Computed values

* Lu2NO (Fd-3m, cubic): DFT (PBEsol) volume 13 Å³/atom